Computed values

formula & system & theory & remark & O 1s binding energy shift without final-state effects, relative to the O average in the defect-free film [eV] & initial-state chemical shift of the O 1s XPS binding energy from the same atom's defect-free value [eV] \\
\hline
low-density amorphous InGaZnO4 (5.24 g/cm³) & O atom (bonded to 4 In; 3.60 Å from the defect) at an O vacancy (charge +2; the missing O was bonded to 1 In and 2 Ga; nearest metals Ga at 1.9 Å, Ga at 2.2 Å, In at 2.7 Å, Ga at 3.2 Å and Zn at 3.5 Å) & r²SCAN & not checked against measurements; a learned potential made the glass; without the cell's charged background, about 0.2 eV higher per unit of positive charge; with the core hole its sign may differ & 0.72 & -0.04 \\